Simulation summary

At the optB88-vdW//r²SCAN+rVV10 level, HfCl4 adsorbed on a full inhibitor layer of acetylacetone (enol) (bound by Hacac + OH* → C5H7O2* + H2O; 3.3 per nm²), less one molecule per cell, on amorphous HfO2 with 6.7 OH per 100 Å² of surface (lateral cell area: 1.19 nm²) (remark: not checked against measurements; one patch of a glass that a learned potential made) shows a molecular adsorption energy (negative if bound) of -1.29 eV.

At the transition-state theory on optB88-vdW//r²SCAN+rVV10 level, the reaction MoOF3* + H2 → MoHF3(OH)* on TiN(111) with a complete layer of O on the next layer's N sites and H on every third O, carrying the product of O-H* + MoOF4 → O-MoOF3* + HF (0.93 nm² supercell, gas pressure 10 Pa) (remark: not checked against measurements; the product can fall back, so it assumes a further step that takes 1 s; with estimated vibrations) shows a log10 of the net rate per site in s⁻¹, ignoring competing reactions (150 °C) of -22.0, a log10 of the net rate per site in s⁻¹, ignoring competing reactions (250 °C) of -20.0, a log10 of the net rate per site in s⁻¹, ignoring competing reactions (350 °C) of -18.6 and a log10 of the net rate per site in s⁻¹, ignoring competing reactions (450 °C) of -17.7.

According to transition-state theory on r²SCAN+rVV10, the reaction [C5H4N]* + MoF6 → F* + [C5H4N]MoF5* at a full inhibitor layer of pyridine (bound by pyridine → C5H4N* + ½ H2; 4.6 per nm²) on clean Mo(110) surface (1.54 nm² supercell, gas pressure 10 Pa) (remark: not checked against measurements; each molecule is taken to wait as the bound ion; from a constrained structure, not a true saddle; the adsorbed precursor is ionized, so this holds only at about one per cell; with estimated vibrations) has a log10 of the prefactor of the reaction from the adsorbed state in s⁻¹ (400 °C) of 12.3 and a log10 of the rate constant of the reaction from the adsorbed state in s⁻¹ (400 °C) of 1.0.

At the r²SCAN+rVV10 level, the reaction O-H* + MoCl5 → O-MoCl4* + HCl at a full inhibitor layer of (dimethylamino)dimethyl(octyl)silane (bound by SiMe2(nOct)(NMe2) + H* → SiC10H23* + C2H7N; 2.8 per nm²) on amorphous SiO2 with 4.1 OH per nm² (1.45 nm² cell) (remark: not checked against measurements; one patch of a glass that a learned potential made; the slab has a lower form) shows a reaction energy (from the separated reactants to the adsorbed products) of 2.29 eV.

At the transition-state theory on optB88-vdW//r²SCAN+rVV10 (no better than guessing on published processes) level, the initial uptake of tetraisopropoxohafnium with no inhibitor on bare Cu(111) versus AlN(0001), with NH2 on three in four of the top Al atoms and NH3 on the rest (precursor at 10 Pa) (remark: r2SCAN+rVV10 missed its lab check on sticking probabilities; first steps on ideal surfaces, not a film's selectivity; this approach missed its lab check on selectivity; uptake on AlN may be too low; uptake on Cu(111) may be too high) shows a log10 of the uptake rate on Cu(111) over that on AlN (250 °C) of 3.6 and a log10 of the uptake rate on Cu(111) over that on AlN (350 °C) of 3.8.

At the optB88-vdW//r²SCAN+rVV10 level, the reaction MoO2(acac)2 → C10H13MoO6* + H* (by C-H scission; MoO2(acac)2 = bis(acetylacetonato)dioxomolybdenum) at a full inhibitor layer of butanethiol (bound by BuSH → C4H9S* + ½ H2; 6.1 per nm²), less one molecule per cell, on bare W(110) (1.48 nm² cell) (remark: not checked against measurements; an unconfirmed saddle; the reference layer relaxed to a lower form) shows a transition-state energy (relative to the separated reactants) of 0.43 eV, an activation barrier (from the adsorbed state) of 1.58 eV and a shift of the transition-state energy by the inhibitor (inhibited less uninhibited surface, each at its best site) of 5.61 eV.

According to optB88-vdW//r²SCAN+rVV10, methoxo(methyl)bis(methylcyclopentadienyl)hafnium adsorbed on Si(100)-(2×1):Cl with one Cl per dimer atom (lateral cell area: 1.18 nm²) (remark: not checked against measurements) has a molecular adsorption energy (negative if bound) of -0.84 eV.

According to r²SCAN+rVV10, RuO4 adsorbed on a full inhibitor layer of octylphosphonic acid (bound by OctPO3H2 → PC8H18O3* + ½ H2; 5.4 per nm²), less one molecule per cell, on clean Cu(111) surface (lateral cell area: 1.48 nm²) (remark: not checked against measurements; it binds more strongly between the inhibitors; the reference layer relaxed to a lower form) has a molecular adsorption energy (negative if bound) of -0.61 eV.

At the transition-state theory on rev-vdW-DF2//r²SCAN+rVV10 level, bis(cyclopentadienyl)cobalt adsorbed on a full inhibitor layer of aniline (bound by aniline → C6H6N* + ½ H2; 1.9 per nm²) on bare Ru(0001) (1.57 nm² cell, gas at 10 Pa) (remark: not checked against measurements; with estimated vibrations) shows a log10 of the equilibrium fractional coverage by the intact molecule, ignoring reactions (250 °C) of -4.1.

At the rev-vdW-DF2//r²SCAN+rVV10 level, the reaction Ru(tmm)(CO)3 → C7H5O3Ru* + H* (by C-H scission, on the surface's metal atoms; Ru(tmm)(CO)3 = tricarbonyl(trimethylenemethane)ruthenium) on bare tetragonal W2N(001), of the β-Mo2N type (1.46 nm² cell) (remark: not checked against measurements; its electronic state is in doubt; the slab has a lower form) shows a reaction energy (from the separated reactants to the adsorbed products, with the surface annealed) of -4.51 eV.

According to rev-vdW-DF2//r²SCAN+rVV10, the reaction C6H9* + H2O → hexyne + OH* at a full inhibitor layer of 3-hexyne (bound by hexyne → C6H9* + ½ H2; 3.4 per nm²) on clean Co(0001) surface (lateral cell area: 1.47 nm²) (remark: r2SCAN+rVV10 missed its lab check on layers' densities and losses) has a reaction energy (from the separated reactants to the adsorbed products) of -0.24 eV, a reaction energy (from the separated reactants to the separated products) of 1.06 eV and a desorption energy of the gaseous product of 1.30 eV.

At the r²SCAN+rVV10 level, the reaction Ru(dmbd)(CO)3 → RuC9H10O3* (in which the surface's O-H bond parts; Ru(dmbd)(CO)3 = tricarbonyl(2,3-dimethylbutadiene)ruthenium) on hydroxylated hexagonal La2O3(0001), with 10.0 OH per nm² (1.20 nm² cell) (remark: the slab has a lower form; the surface has many forms, and lower ones may exist) shows a Bader charge of the reacting O atom at the transition state of -1.23 e, a Bader charge of the reacting H atom at the transition state of 0.60 e and a Bader charge of the reacting C atom at the transition state of 1.03 e.

At the transition-state theory on r²SCAN+rVV10 level, (1-ethyl-1,4-cyclohexadiene)(ethylbenzene)ruthenium adsorbed on amorphous Al2O3 surface with 7.2 F atoms per nm² (lateral cell area: 1.11 nm²) (remark: not checked against measurements; one patch of a glass that a learned potential made; the slab has a lower form) shows a Arrhenius activation energy of molecular desorption (250 °C) of 1.34 eV, a log10 of the prefactor of molecular desorption in s⁻¹ (250 °C) of 18.9, a log10 of the rate constant of molecular desorption in s⁻¹ (150 °C) of 3.0, a log10 of the rate constant of molecular desorption in s⁻¹ (250 °C) of 6.0, a log10 of the rate constant of molecular desorption in s⁻¹ (350 °C) of 8.1 and a log10 of the rate constant of molecular desorption in s⁻¹ (450 °C) of 9.6.

At the transition-state theory on ωB97M-V//r²SCAN+rVV10 level, the reaction Ru(acac)(CO)2* + H2 → RuH(CO)2* + Hacac on amorphous Ta2O5 with 4.7 OH per nm², carrying the product of O-H* + Ru(acac)2(CO)2 → O-Ru(acac)(CO)2* + Hacac (1.27 nm² supercell, gas pressure 10 Pa) (remark: not checked against measurements; one patch of a glass that a learned potential made; the precursor's own reaction is doubtful; the reference surface relaxed to a lower form; the slab has a lower form) shows a Arrhenius activation energy of desorption of the gaseous product (250 °C) of 0.68 eV and a log10 of the rate constant of desorption of the gaseous product in s⁻¹ (250 °C) of 11.5.